According to PBEsol, silicon substituting for boron (site 3 of 5) in AlB5N6 (P3m1) (5% Si) has a net spin moment of the cell of 0.999 μB and a largest spin moment on one atom of 0.091 μB.
According to PBEsol+U, niobium substituting for vanadium in VY2O5 (C2/c) (1 in 4) has a net spin moment of the cell of 4 μB and a largest spin moment on one atom of 1.812 μB.
According to r2SCAN+rVV10, phosphorus substituting for sulfur (site 5 of 6) in Zn2HgCd3S6 (P3m1) (1 in 18) (remark: doubtful) has a net spin moment of the cell of 0.438 μB and a largest spin moment on one atom of 0.074 μB.
According to PBEsol, zinc substituting for bismuth in bismuth oxyselenide (Bi2O2Se) (I4/mmm) (1 in 10) (remark: doubtful) has a net spin moment of the cell of 0.988 μB.
At the r2SCAN+D4 level, nitrogen substituting for oxygen in lanthanum oxide (La2O3) (R-3c) (1 in 18) shows a net spin moment of the cell of 1 μB and a largest spin moment on one atom of 0.763 μB.
According to r2SCAN, zinc substituting for aluminum (site 2 of 5) in Al5GaAs4Sb2 (P3m1) (1 in 20) (remark: doubtful: the moment doesn't fit the electron count, so bands are partly filled on this k-mesh) has a net spin moment of the cell of 0.551 μB and a largest spin moment on one atom of 0.025 μB.
According to PBEsol, germanium substituting for phosphorus in strontium borophosphate (SrBPO5) (P31) (1 in 9) (remark: doubtful: the cell isn't fully relaxed) has a net spin moment of the cell of 0.994 μB and a largest spin moment on one atom of 0.140 μB.
According to PBEsol, tantalum substituting for molybdenum (site 1 of 2) in α-nickel molybdate (C2/m) (1 in 4) has a net spin moment of the cell of 7 μB and a largest spin moment on one atom of 1.496 μB.
At the DD-RSH-CAM level, niobium substituting for selenium in Li4SeO5 (C2/c) (1 in 4) shows a net spin moment of the cell of 1 μB.
According to TM, a neutral strontium vacancy in AlFeSr2O6 (P4/mmm) (40-atom cell) (remark: doubtful) has a net spin moment of the cell of 15.2 μB.
According to r2SCAN, a neutral silver vacancy in AgMgCl3 (P21/m) (40-atom cell) (remark: doubtful) has a net spin moment of the cell of 1 μB.
At the r2SCAN level, N substituting for O in BeO (Pm-3n) (1 in 24) shows a net spin moment of the cell of 1 μB and a largest spin moment on one atom of 0.508 μB.